Simulation summary

α-cristobalite SiO2(101) with 4.9 single silanols per nm², surface O atom (bonded to 2 Si; 1.3 Å below the surface's top heavy atom; one of 4 alike) by r2SCAN ΔSCF on r2SCAN+rVV10 geometries (remark: its lab check passed, but had no case like this) -> O 1s core ionization energy (vacuum-level reference, calibrated using one measured peak) 538.13 eV, XPS chemical shift of O 1s from the substrate component 0.16 eV, initial-state component of the O 1s binding energy shift with respect to the substrate line 0.02 eV, final-state contribution to the O 1s core-level shift relative to the substrate peak 0.14 eV
pristine α-Al2O3(0001), O atom (bonded to 2 H, and to Al of the surface) of intact adsorbed H2O, at a coverage of 0.73/nm² by r2SCAN ΔSCF on r2SCAN+rVV10 geometries -> O 1s core-electron binding energy (CEBE) from the adsorbate-free substrate's vacuum level on a scale anchored to one measured line 541.04 eV, XPS chemical shift of O 1s from the substrate component 5.70 eV, initial-state component of the O 1s binding energy shift with respect to the substrate line 3.88 eV, final-state contribution to the O 1s core-level shift relative to the substrate peak 1.82 eV
hydroxylated monoclinic HfO2(-111), with 2.3 terminal OH and 2.3 bridging OH per nm², O atom (bonded to C) of intact adsorbed tricarbonyl(1,3-cyclohexadiene)ruthenium, coverage 0.76 per nm² by PBEsol ΔSCF on r2SCAN+rVV10 geometries (remark: its lab check passed, but had no case like this) -> O 1s core-electron binding energy (CEBE) from the adsorbate-free substrate's vacuum level on a scale anchored to one measured line 539.04 eV, XPS chemical shift of O 1s from the substrate component 3.70 eV